{"formula": "BrF3RbSb", "sg": "P-1", "xc": "r2SCAN+rVV10", "K0 [GPa]": 22}
{"formula": "Ta3Te2", "sg": "I4/mmm", "xc": "vdW-DF3-opt2", "theoretical bandgap [eV]": 0.00}
{"formula": "Hf3Te", "sg": "Pm-3m", "xc": "r2SCAN meta-GGA", "r.m.s. velocity on the Fermi surface [10⁵ m/s]": 4.64, "intraband plasma frequency for a-axis polarisation [eV]": 4.66, "plasma frequency ωp along b [eV]": 4.66, "ωp,c [eV]": 4.66}
{"formula": "Ca3SnTe4", "sg": "P4/mmm", "xc": "TASK", "theoretical difference between the minimum direct gap and the fundamental gap with the TASK functional [eV]": 0.00}